First-principles data

Formula & Space group & Theory & Remark & Total-energy difference E − E(ordered F-43m) [meV/atom] \\
\hline
ZrNH & P4222 & r²SCAN & - & 244.4 \\
WMnFeGa & P-43m & r²SCAN & doubtful & 47.69 \\
NaCaIrH6 & P42/mmc & HSE & - & 6.114 \\
LiNbIrAl & P-42m & HSE & doubtful: it includes the strain energy of another functional's geometry & 136.6 \\
MgScRhPt & P-42m & LAK & doubtful: it includes the strain energy of another functional's geometry & -2.958 \\
LiZrCoPb & P4222 & BEEF-vdW & doubtful: it includes the strain energy of another functional's geometry & 133.2 \\
VCoGe & P42/mmc & PET-OMat-S (machine-learned potential) & - & 270.0 \\
HfPdAgAl & P-42m & HSE & doubtful: it includes the strain energy of another functional's geometry & 4.041 \\
ZrRuCoGa & P-42m & WC & doubtful: it includes the strain energy of another functional's geometry & -1.621 \\
HfRuRhIn & P4/nmm & LDA & doubtful: it includes the strain energy of another functional's geometry & -11.25 \\
AgSnBi & P42/mmc & r²SCAN & doubtful & -15.20 \\
MgZrCoIn & P4/nmm & r²SCAN & doubtful: it includes the strain energy of another functional's geometry & 109.3 \\